{"compound": "amorphous InGaZnO4 with a low mass density of 5.24 g cm⁻³", "system": "Zn atom (neighbours O at 1.87 and 1.91 Å; nearest metal In at 2.91 Å; 1.84 Å from the defect) at an O vacancy holding one H (charge 0; as H on metal; the missing O was bonded to 1 In and 2 Zn; nearest metals Zn at 1.8 Å, In at 1.9 Å, Zn at 2.1 Å, Zn at 2.5 Å and Zn at 3.2 Å)", "method": "HSE06 on r2SCAN geometries", "remark": "a learned potential made the glass; this form is never the stable one in HSE06", "s-like net spin within the atom's PAW radius [electrons]": 0.047, "atomic p spin population (PAW sphere) [electrons]": 0.047, "l = 2 spin population in the atom's PAW augmentation sphere [electrons]": 0.009}